Crystal  Space group  Case  Theory  Unit cell dimension a [Å]  Unit cell dimension b [Å]  Unit-cell parameter c [Å]  Calculated density [g/cm3]  Mean nearest-neighbour distance [Å]  Minimum distance from Ga to its nearest neighbors [Å]
monoclinic In2Ga3P4As  No. 8  at p = 4 GPa  hybrid DFT (HSE06)  13.08  3.934  9.694  4.866  2.377  2.323